DFT results

- monoclinic hafnia, Mn_Hf, defect conc. 1E20/cm3, q = -2, 5 unpaired e⁻, directional avg., excl. free-carrier scattering: HSE06 (partly with r²SCAN force constants) + T-matrix and Boltzmann transport (remark: the same calculation in r2SCAN missed its lab check on dopants that give free carriers; the defect's scattering is probably a little low; leaves out scattering by the defect's spin or reorientation; the host's anharmonic force constants fit less well than usual) lattice thermal conductivity reduction at 300 K 12 %, Δ(1/κ) at 300 K 10 m K/kW
- indium gallium zinc oxide (space group R3m), Al_i, ordered host, defect charge +3, defect density 1E20/cm³, carrier scattering of phonons omitted, direction-averaged: HSE06 (partly with r²SCAN force constants) + T-matrix and Boltzmann transport (remark: the same calculation in r2SCAN missed its lab check on dopants that give free carriers; the defect's scattering is probably a little low; the real, disordered material conducts heat much less well; probably a little high, from the phonon mesh) lattice thermal conductivity reduction at 300 K 39 %, Δ(1/κ) at 300 K 26 m K/kW